Simulation summary

trigonal AlIn$_{5}$Sb$_{6}$ (P3m1, trigonal) / r2SCAN / wavenumber of the lowest-lying optical phonon at the Brillouin zone centre (negative if imaginary): 23.54 cm^-1 / Tr(κ$_{L}$)/3 at 300 K: 10.87 W/m-K / in-plane (⊥ c) lattice thermal conductivity at 300 K: 12.20 W/m-K / direction-averaged lattice contribution to the thermal conductivity at 300 K with every element isotopically pure: 10.94 W/m-K
tetragonal Al$_{2}$ZnPtLa (I4mm, tetragonal) / vdW-DF-C09 / electronic DOS in a window of about ±0.2 eV centered on the Fermi energy: 0.567 states/eV per atom
W3Mo3Al2 (Pmm2) / r2SCAN / electronic DOS in a window of about ±0.2 eV centered on the Fermi energy: 0.419 states/eV per atom
orthorhombic Ir$_{5}$Fe (Cmmm, orthorhombic) / r2SCAN / longest Fe–neighbour distance in the first coordination sphere: 2.711 Å
rhombohedral Al$_{2}$RaBr$_{6}$ (R3, rhombohedral) / HSE06+D3(BJ) / wavenumber of the lowest-lying optical phonon at the Brillouin zone centre (negative if imaginary): 20.85 cm^-1
cubic gallium antimonide, +2% (001) biaxial strain / HSE06 / theoretical band gap: 0.47 eV; vs lab value: unstrained GaSb (zinc-blende, F-43m): band gap 0.68 eV (direct)
orthorhombic AgZnCsSe$_{2}$ (Cmme, orthorhombic) / DSH / theoretical band gap: 3.53 eV
trigonal W$_{3}$S$_{5}$Se (P3m1, trigonal) / HSE06+D3(BJ) / E$_{f}$: -0.95 eV atom⁻¹
Sr2TiSnO6 (C2/m) / HISS / theoretical minimum direct band gap: 5.794 eV
CsCu2BiCl6 (R-3) / PBEsol / theoretical band gap: 2.06 eV
trigonal Cd$_{3}$Mg$_{3}$Se$_{2}$Te$_{4}$ (P3m1, trigonal) / PBEsol / cell volume per atom: 31.3 Å³/atom
Ca2HgO3 (R-3m) / SevenNet-0 (machine-learned potential) (remark: without LO-TO splitting) / highest optical phonon frequency at Γ: 639 cm^-1
monoclinic In$_{3}$AuBa$_{2}$ (Cm, monoclinic), at p = 8 GPa / r2SCAN+SOC / cell volume per atom: 26.4 Å³/atom
chalcopyrite magnesium germanium arsenide / PBEsol / cell volume per atom: 24.6 Å³/atom
hexagonal PtZr$_{6}$Sb$_{2}$ (P$\bar{6}$2m, hexagonal), +3.6% (11$\bar{2}$0) biaxial strain / PBEsol / cell volume per atom: 22.2 Å³/atom
PtAg5 (P-62m) / HSE06 / electronic DOS in a window of about ±0.2 eV centered on the Fermi energy: 0.276 states/eV per atom
RhNi2Sn (P4/mmm) / PBEsol+SOC / net magnetic moment μ: 0.12 μB/atom
orthorhombic PtPdW (Cmcm, orthorhombic), same cell size and shape as WPdNi / PBEsol (remark: without LO-TO splitting) / highest optical phonon frequency at Γ: 299 cm^-1
Sc2InBN4 (Pm) / r2SCAN / wavenumber of the lowest-lying optical phonon at the Brillouin zone centre (negative if imaginary): -540.7 cm^-1
BaSbAsO6 (P312) / PET-OMAD-S+D3(BJ) (machine-learned potential) / C44: 40.40 GPa / Hill-averaged Poisson ratio: 0.305 / longitudinal wave velocity of the polycrystalline aggregate: 5.514 km s⁻¹ / v$_{t}$ (polycrystal): 2.919 km s⁻¹ / θ$_{D}$ from the mean sound velocity: 398.0 K
NiAs-type CuSn (P6$_{3}$/mmc, hexagonal), sheared by +1.5% between the [0001] and [11$\bar{2}$0] axes / HSE06 / electronic DOS in a window of about ±0.2 eV centered on the Fermi energy: 0.266 states/eV per atom / average v$_{F}$: 13.34 10⁵ m/s / E$_{strain}$: 0.926 meV/atom / shearing stress: 0.995 GPa
monoclinic Al$_{3}$BN$_{2}$P$_{2}$ (Pm, monoclinic) / PET-OMat-S (machine-learned potential) (remark: without LO-TO splitting) / highest optical phonon frequency at Γ: 798 cm^-1
orthorhombic Nb$_{3}$ZrC$_{4}$ (Cmmm, orthorhombic) / LAK / electronic DOS in a window of about ±0.2 eV centered on the Fermi energy: 0.347 states/eV per atom
rhombohedral CSi$_{9}$ (R3m, rhombohedral) / HSEsol / cell volume per atom: 17.9 Å³/atom
AuCu2Zn (P4/mmm) / PBEsol / E$_{f}$: -0.13 eV atom⁻¹
tetragonal Ga$_{2}$CuAuSe$_{4}$ (I$\bar{4}$, tetragonal) / PBEsol+D3(BJ) / E$_{f}$: -0.31 eV atom⁻¹
cubic ZnRu$_{2}$Mo (Fm$\bar{3}$m, cubic), at p = 10 GPa / PBEsol / cell volume per atom: 13.3 Å³/atom
tetragonal CuCdOS (P4/nmm, tetragonal), +0.75% (100) biaxial strain / PBEsol+DMFT / largest long-lived d-shell local moment in the paramagnetic state: 0.725 μB / largest unscreened (instantaneous) d-shell local moment: 0.881 μB
monoclinic PdCu$_{2}$Ir$_{2}$ (C2/m, monoclinic) / r2SCAN / cell volume per atom: 13.4 Å³/atom
tetragonal SnIn$_{3}$ (I4/mmm, tetragonal) / PBEsol (remark: doubtful) / electronic DOS in a window of about ±0.2 eV centered on the Fermi energy: 0.425 states/eV per atom
orthorhombic ordered Ta$_{0.5}$Nb$_{0.5}$SbO$_{5}$ (Amm2, orthorhombic) / r2SCAN+D3(BJ) / total (electronic + ionic) dielectric constant: 11.3
cubic Cu$_{4}$PtAl (F$\bar{4}$3m, cubic) / PET-OMAD-S (machine-learned potential) / longitudinal wave velocity of the polycrystalline aggregate: 4.615 km s⁻¹ / v$_{t}$ (polycrystal): 1.991 km s⁻¹ / θ$_{D}$ from the mean sound velocity: 288.9 K